Relaxed structures from a DFT study of Hf on Al's site next to Zn on Al's site in Al2O3 (R-3c)

They can include metastable forms and reference structures, such as a clean host or a free molecule. Learned potentials proposed many of the starting structures, and made any amorphous part.

A periodic cell (Al74HfO114Zn, charge -1, net moment 1 μB), relaxed in r2SCAN:
190
Lattice="4.7594 10.9914 -4.332 7.1392 -9.6175 -4.332 -11.8986 -1.3739 -4.332" pbc="T T T"
O -0.732 -1.483 -11.906
O 1.649 0.113 -11.913
O -0.924 1.379 -11.908
Al -0.001 0 -11.073
Al 0.005 -2.747 -10.588
Al -2.377 1.376 -10.585
Al 2.38 1.371 -10.597
O 3.097 -2.857 -9.753
O -4.009 -1.265 -9.757
O 5.491 -1.261 -9.755
O -1.455 0 -9.75
O 3.303 -0.007 -9.766
O 0.729 1.264 -9.752
O 5.494 1.261 -9.766
O -1.653 2.861 -9.756
O 3.107 2.858 -9.757
O -1.65 -5.37 -9.725
O -3.842 -4.094 -9.708
O 0.92 -4.124 -9.742
O -1.642 -2.852 -9.743
O 0.729 -1.261 -9.749
O -4.018 1.265 -9.746
O -3.832 4.119 -9.747
O 0.923 4.122 -9.748
O -1.656 5.39 -9.744
Al -4.765 -5.481 -8.89
Al -0.002 -5.498 -8.904
Al -2.371 -1.374 -8.906
Al 2.381 -1.372 -8.914
Al 7.141 -1.386 -8.904
Al -4.757 2.749 -8.899
Al 4.757 2.74 -8.925
Al -0.004 2.752 -8.913
Al -2.381 6.872 -8.902
Al -4.755 -8.228 -8.396
Al -2.378 -4.126 -8.417
Al 2.372 -4.12 -8.424
Al -4.749 -0.005 -8.423
Al 0.002 0.004 -8.425
Al 4.77 -0.014 -8.441
Al 9.523 0 -8.423
Al -2.385 4.127 -8.427
Al 2.386 4.122 -8.418
Al -4.77 8.244 -8.419
O -0.924 -9.62 -7.586
O -3.106 -8.357 -7.574
O -5.499 -6.756 -7.556
O -0.729 -6.762 -7.58
O -3.303 -5.488 -7.562
O 1.456 -5.494 -7.578
O -5.493 -4.24 -7.571
O -0.726 -4.235 -7.577
O 4.009 -4.226 -7.572
O -3.091 -2.64 -7.572
O 1.645 -2.638 -7.585
O 6.409 -2.634 -7.582
O -5.615 -1.417 -7.595
O -0.917 -1.37 -7.584
O 3.843 -1.391 -7.607
O 8.598 -1.357 -7.576
O -3.103 -0.115 -7.584
O 1.661 -0.117 -7.602
O 6.416 -0.116 -7.589
O -5.446 1.494 -7.572
O -0.754 1.488 -7.608
O 4.056 1.469 -7.644
O 8.795 1.487 -7.583
O 1.453 2.748 -7.594
O 6.238 2.74 -7.592
O -3.294 2.756 -7.579
O -5.485 4.012 -7.578
O -0.746 4.011 -7.609
O 4.056 4.025 -7.611
O 8.785 4.011 -7.58
O -7.859 5.615 -7.572
O -3.118 5.611 -7.587
O 1.652 5.599 -7.571
O -5.677 6.872 -7.566
O -0.928 6.868 -7.582
O -3.112 8.134 -7.587
Al 2.413 1.37 -6.777
Al -7.143 -6.871 -6.735
Al -2.38 -6.868 -6.739
Al 2.373 -6.871 -6.741
Al -4.739 -2.764 -6.739
Al -0.004 -2.75 -6.741
Al 4.763 -2.745 -6.746
Al 9.522 -2.721 -6.729
Al -7.086 1.405 -6.713
Al -2.389 1.37 -6.742
Al 7.156 1.36 -6.741
Al -4.763 5.495 -6.741
Al -0.022 5.488 -6.73
Al 4.768 5.52 -6.744
Al -2.378 9.618 -6.749
Al 2.378 -9.615 -6.257
Al 0 -5.496 -6.256
Al 4.731 -5.474 -6.255
Al -7.105 -1.37 -6.253
Al -2.384 -1.38 -6.26
Al 2.38 -1.39 -6.27
Al 7.147 -1.378 -6.257
Al -0.035 2.738 -6.28
Al -9.542 2.805 -6.297
Al -4.743 2.757 -6.253
Al 4.824 2.751 -6.298
Al -2.392 6.874 -6.256
Al 2.38 6.888 -6.262
Al 7.148 6.866 -6.254
Al -4.764 -5.501 -6.248
O 3.215 2.577 -5.569
O 3.155 0.052 -5.466
O 0.83 1.316 -5.508
O 3.4 5.629 -5.457
O 3.108 -8.132 -5.413
O 0.923 -6.873 -5.422
O 5.648 -6.858 -5.398
O -1.652 -5.609 -5.419
O 3.098 -5.605 -5.411
O -8.783 -4.009 -5.417
O -4.03 -4.017 -5.41
O 0.73 -4.016 -5.419
O 5.48 -4.006 -5.406
O -6.211 -2.751 -5.411
O -1.464 -2.754 -5.429
O 3.299 -2.755 -5.416
O -8.79 -1.485 -5.427
O -4.025 -1.492 -5.407
O 0.718 -1.502 -5.427
O 5.499 -1.496 -5.421
O -6.387 0.111 -5.381
O -1.677 0.103 -5.417
O -8.598 1.372 -5.425
O -3.841 1.372 -5.411
O 5.722 1.36 -5.436
O -6.384 2.637 -5.391
O -1.677 2.632 -5.418
O -4.031 4.239 -5.411
O 0.574 4.236 -5.444
O 5.506 4.233 -5.42
O -1.499 5.522 -5.41
O 0.732 6.755 -5.415
O 5.534 6.775 -5.409
O 3.103 8.369 -5.41
O 0.914 9.616 -5.417
O 7.84 -5.591 -5.345
Zn 2.385 4.158 -4.791
Al 4.752 -8.244 -4.563
Al -2.375 -4.125 -4.574
Al 2.372 -4.121 -4.569
Al -9.525 0.006 -4.589
Al -4.751 -0.004 -4.564
Al -0.041 -0.031 -4.58
Al 4.801 -0.012 -4.585
Al -2.379 4.135 -4.572
Al 4.759 8.223 -4.566
Al 2.38 -6.869 -4.094
Al -4.763 -2.754 -4.09
Al -0.004 -2.745 -4.093
Al 4.756 -2.749 -4.091
Al -7.139 1.368 -4.087
Al -2.389 1.381 -4.092
Al 0.025 5.479 -4.07
Al 4.739 5.476 -4.086
Hf 2.34 1.467 -3.967
O 1.657 -5.389 -3.252
O -0.919 -4.109 -3.28
O 1.652 -2.879 -3.251
O -0.803 -1.295 -3.261
O 3.839 -4.123 -3.246
O -3.123 -2.868 -3.246
O -5.485 -1.27 -3.248
O 4.037 -1.262 -3.25
O 1.318 -0.19 -3.218
O -3.312 0.005 -3.245
O -5.49 1.262 -3.238
O -0.746 1.262 -3.242
O 4.271 1.254 -3.218
O -3.123 2.861 -3.247
O -0.967 4.138 -3.228
O 3.881 4.122 -3.188
O 1.61 5.473 -3.17
O 1.497 2.992 -3.089
Al -2.409 -1.381 -2.406
Al 2.384 -1.4 -2.395
Al -0.094 2.768 -2.336
Al -0.026 -0.04 -1.911
O -1.667 -0.109 -1.077
O 0.7 1.465 -1.066
O 0.911 -1.394 -1.046
